crystal; system; functional; remark; result
a-SiO2 (4.1 F/nm²); "C atom (bonded to 2 H and 2 C; C-C 1.52 to 1.53 Å) of intact adsorbed BuPO3H2, at a coverage of 0.69/nm²"; PBEsol ΔSCF on r2SCAN+rVV10 geometries; "not checked against measurements; one small patch, and a learned potential made the glass; the surface is metastable, as it has a lower form"; core-level C 1s binding-energy shift (relative to C bonded to 2 H and 2 C in gaseous BuPO3H2, 1.52 and 1.53 Å from its heavy neighbours) 0.42 eV
β-Si3N4(0001) (6.0 NH2/nm², 6.0 NH/nm²); "C atom (in C8H8O2Ru; bonded to H, 2 C and Ru; C-C 1.42 to 1.43 Å, C-Ru 2.16 Å; one of 2 alike) of the adsorbed product of the step Ru(chd)(CO)3 → Ru(chd)(CO)2* + CO (chd = 1,3-cyclohexadiene), at a coverage of 0.67/nm²"; r2SCAN ΔSCF on r2SCAN+rVV10 geometries; "not checked against measurements; the product may have lower forms"; "core-level C 1s binding-energy shift (relative to C bonded to H, 2 C and Ru in gaseous Ru(chd)(CO)3, C-C 1.43 to 1.51 Å, C-Ru 2.22 Å) -1.20 eV; initial-state part of the C 1s shift (relative to C bonded to H, 2 C and Ru in gaseous Ru(chd)(CO)3, C-C 1.43 to 1.51 Å, C-Ru 2.22 Å) -0.69 eV; final-state (screening) part of the C 1s shift (relative to C bonded to H, 2 C and Ru in gaseous Ru(chd)(CO)3, C-C 1.43 to 1.51 Å, C-Ru 2.22 Å) -0.51 eV"